Simulation summary

| crystal | symmetry | method | result |
|---|---|---|---|
| rhombohedral B | R-3m, rhombohedral | r2SCAN | magnetic moment 0.0 μB/atom |
| Co3NiIn6 | Cm | r2SCAN | shear modulus 48 GPa; Young's modulus 122 GPa |
| monoclinic SrZnGa2S5 | Cm, monoclinic | r2SCAN | volume 23 Å³/atom |
| orthorhombic Lu2V3Ge4 | Pnma, orthorhombic | r2SCAN | volume 17 Å³/atom |